Computed values

According to r²SCAN with HSE06 band edges, Al on the Si site in Si5O(PO4)6 (R-3) (site 6c at 0 0 0.43, in the growth that favours it most) (remark: further charges may be stable) has an E_form (EF at midgap) of -0.45 eV.
At the r²SCAN with HSE06 band edges level, an O vacancy in CaZrV2O8 (I-4m2) (site 8i at 0.32 0 0.06) (remark: further charges may be stable) shows a ZPL for capture of a valence-band hole (initial charge state +1) of 3.03 eV, a lattice reorganization energy λ (h⁺ capture, initial q = +1) of 0.96 eV, a ⟨ħω⟩ (h⁺ capture, initial q = +1) of 77 meV, a lower bound on the HR factor for hole capture at charge +1 of 12.5, a classical energy barrier for hole capture by multiphonon emission at charge +1 of 1.11 eV and a PL band maximum ħω_max for radiative capture of a VBM hole in charge state +1 of 2.07 eV.
According to r²SCAN+rVV10, SrHgGeSe4(100) surface (Ama2) (terminated by a half layer of Sr over Se) has a γ_surf of 0.54 J/m^2.
According to r²SCAN+rVV10 with HSE06 band edges, a Cd vacancy in CdZn4Te4S (Imm2) (remark: further charges may be stable) has a number of unpaired electrons (q = -1) of 1 and a number of unpaired electrons (q = -2) of 0.00.